{"compound": "InP", "space_group": "F-43m", "system": "in shear on (001) along [110], other stresses relaxed", "method": "r2SCAN meta-GGA", "shortest In-P distance (among the unstrained crystal's neighbours, at the highest stress) [Å]": 2.48, "longest In-P distance (among the unstrained crystal's neighbours, at the highest stress) [Å]": 2.79}